orthorhombic YIrGe (Pnma, no. 62), (110)-oriented surface, 7.2 Å thick film; TM (remark: doubtful: it includes the strain energy of another functional's geometry); surface energy: 2.12 J/m²
orthorhombic LuSn$_{2}$ (Cmcm, no. 63), (001)-oriented surface, 4.3 Å thick film; r²SCAN; surface energy: 0.78 J/m²
orthorhombic Tl$_{2}$HgSe$_{2}$ (Pbam, no. 55), (010)-oriented surface, 5.7 Å thick film; PBEsol; surface energy: 0.28 J/m²
tetragonal Ta$_{5}$W$_{4}$Pt (P4/mmm, no. 123), (101)-oriented surface, 12.7 Å thick film; r²SCAN; surface energy: 3.37 J/m²
cubic Po (Pm$\bar{3}$m, no. 221), (311)-oriented surface, 7.0 Å thick film; LDA (remark: doubtful: it includes the strain energy of another functional's geometry); surface energy: 0.51 J/m²
monoclinic SrFeO$_{2}$Cl (C2/m, no. 12), (010)-oriented surface, 7.8 Å thick film; HSE06 (remark: not the ground state); surface energy: 0.54 J/m²
tetragonal CoNi$_{4}$ (I4/m, no. 87), (101)-oriented surface, 8.8 Å thick film; r²SCAN; surface energy: 2.68 J/m²
tetragonal La$_{3}$Cu$_{2}$Zn (P4/mmm, no. 123), (110)-oriented surface, 5.1 Å thick film; rev-vdW-DF2 (remark: doubtful: it includes the strain energy of another functional's geometry); surface energy: 0.95 J/m²
hexagonal Ca$_{3}$InN$_{3}$ (P6$_{3}$/m, no. 176), (0001)-oriented surface, 7.5 Å thick film; r²SCAN; surface energy: 0.62 J/m²
orthorhombic Ti$_{2}$VSi$_{2}$Ge (Cmmm, no. 65), (010)-oriented surface, 8.6 Å thick film; r²SCAN+rVV10; surface energy: 1.35 J/m²
orthorhombic Ti$_{3}$SiC (Pnma, no. 62), (001)-oriented surface, 17.6 Å thick film; HSE06 (remark: doubtful: it includes the strain energy of another functional's geometry); surface energy: 2.56 J/m²
hexagonal ZrPtSi (P6$_{3}$mc, no. 186), (10$\bar{1}$0)-oriented surface, 10.9 Å thick film; PBEsol (remark: doubtful: the cells may differ in a second way, such as a distortion that only some of them made, so their differences needn't come from the stated change); surface energy: 2.03 J/m²
tetragonal MoCoNi$_{2}$ (I4/mmm, no. 139), (100)-oriented surface, 8.7 Å thick film; WC (remark: doubtful: it includes the strain energy of another functional's geometry); surface energy: 3.07 J/m²
rhombohedral Cs$_{4}$BeP$_{2}$ (R$\bar{3}$m, no. 166), (10$\bar{1}$0)-oriented surface, 8.6 Å thick film; HISS+SOC (remark: doubtful: it includes the strain energy of another functional's geometry); surface energy: 0.28 J/m²
monoclinic Ag$_{2}$TeS$_{3}$ (Cc, no. 9), (010)-oriented surface, 11.4 Å thick film; PBEsol+D3 (remark: doubtful: it includes the strain energy of another functional's geometry); surface energy: 0.51 J/m²
tetragonal Hf$_{2}$Zr$_{3}$N$_{5}$ (I4/mmm, no. 139), (110)-oriented surface, 9.1 Å thick film; r²SCAN; surface energy: 1.67 J/m²